Simulation summary

compound & space group & case & functional & remark & isotropic hyperfine coupling constant of ¹⁷⁷Hf [MHz] & dipolar ¹⁷⁷Hf hyperfine coupling constant T (A∥ = a$_{iso}$ + 2T) [MHz] \\
\hline
monoclinic HfO$_2$ & P2$_1$/c & nearest-neighbor N$_{\mathrm{O}}$–N$_{\mathrm{O}}$ pair, charge +1, spin 1/2, on the O site with 3 Hf at a mean 2.08 Å and the O site with 3 Hf at a mean 2.08 Å, about C1 symmetry, nucleus: Hf with 6 O at 2.06 to 2.27 Å and 1 N at 2.20 Å, 3.01 Å from the atom with the most spin & HSE & the isotropic part lacks core polarization & 88.5 & 5.69 \\